Computed values

the Sn3Se4 (210) surface (Pbam) was studied in r²SCAN, where its surface energy equals 0.1 J/m2.
the Sr3Pt4In4 (011) surface (Immm) was studied in r²SCAN, where its surface energy equals 0.8 J/m2.
Within r²SCAN, the (211) surface of Ca3InO (Pm-3m) is found to have a surface energy of 0.9 J/m2.
Within r2SCAN+rVV10, the (10-11) surface of SrGa2Sb2O7 (R32) is found to have a surface energy of 0.9 J/m2.
Within r2SCAN+rVV10, the ThWGe2 (010) surface (Pnma) is found to have a surface energy of 1.5 J/m2.
the Mn5Co6Al (100) surface (Cmmm) was studied in r²SCAN, where its surface energy equals 2.4 J/m2.
Within GGA-PBEsol, the (111) surface of HfTa2N (P4/nmm) is found to have a surface energy of 2.5 J/m2.
Within r²SCAN, the beta-NaFeO2-type MgSnN2 (001) surface (remark: may be polar) is found to have a surface energy of 1.6 J/m2.
Within RPBE, the Ni3RhSi4 (012) surface (P2_1/m) (nonmagnetic calculation) is found to have a surface energy of 1.3 J/m2.
the ScMoB2 (001) surface (Amm2) was studied in r²SCAN, where its surface energy equals 2.1 J/m2.
Within r²SCAN, the Zr3GaO (131) surface (Cmcm) is found to have a surface energy of 1.8 J/m2.
the CrHf15O32 (100) surface (Cm) was studied in r²SCAN, where its surface energy equals 1.3 J/m2.
Within r²SCAN, the TmMnGe (112) surface (Pnma) is found to have a surface energy of 1.4 J/m2.
the Ge3Te4 (0001) surface (R-3m) was studied in r²SCAN, where its surface energy equals 0.1 J/m2.
the HfNi4As2 (211) surface (P4_2/mnm) (nonmagnetic calculation) was studied in r²SCAN, where its surface energy equals 1.5 J/m2.
the Ti2NbSi (110) surface (P4_2/n) was studied in r²SCAN, where its surface energy equals 2.1 J/m2.